Calculated properties

BiSbS3 (#12) by HSEsol => calculated band-gap energy 0.97 eV
SrInSn (#194) by DFT-r2SCAN => unit-cell parameter a 4.813 angstrom, cell length c 18.94 angstrom
SnGeSe2 (#26), 2D slab, layer number N = 1 by HSE06@PBE => calculated band-gap energy 1.42 eV
AgP2(100) surface (#14), film 11.3 angstroms in thickness by DFT-PBEsol => electron affinity (EA) 3.07 eV
CrMnAs2, (010) surface slab, around 12 Å in thickness, indices relative to the ordered structure's axes, outermost Cr exchanged for Fe by DFT-PBEsol => workfunction 3.95 eV
LiLaVO4(100) surface (#129), film 3.8 angstroms in thickness by DFT-PBE (remark: doubtful: differences from other cells or methods may come from unequal k-meshes, smearings or other settings) => spin polarization near the Fermi level 99.28 %
Ni4GeSi3 (#146), Al atom occupying a Ge lattice site (Al_Ge), substituted fraction x = 1/4 by DFT-PBEsol => energy of substitution -1.34 eV
Cs2NaFeF6 (Fm-3m), (110) surface, 9.2 Å film by MACE-MPA-0+D3(BJ) (machine-learned potential) => γ_surf 0.57 J m⁻²
Pt5Au3 (#139) by LDA (VWN) => density of states within about 0.4 eV of the Fermi energy 0.946 states/eV per atom
2H-AgAlO2, Si atom occupying an Al lattice site (Si_Al), substituted fraction x = 1/8 by DFT (LDA) (remark: doubtful: it includes the strain energy of another functional's geometry) => energy of substitution 1.85 eV
Sn4PbS3Te2(11-20) surface (#160), film 4.3 angstroms in thickness by DFT-PBE => γ_surf 0.11 J m⁻²
rock-salt LiCl (#225), neutral Li self-interstitial (Li_i), 54-atom supercell by DFT-PBE => maximum atomic displacement in the host lattice 0.449 angstrom